Simulation summary

SrSnF4 in P4/nmm | DFT (r2SCAN) | D_calc: 4.91 g cm⁻³ | E_hull (compound itself excluded from the hull): 27 meV per atom | cohesive energy per atom: 4.74 eV atom⁻¹
Li4Al4Ti2Nb4WO25 in P1 | DFT (r2SCAN) | D_calc: 4.32 g cm⁻³ | E_hull (compound itself excluded from the hull): 125 meV per atom | cohesive energy per atom: 6.21 eV atom⁻¹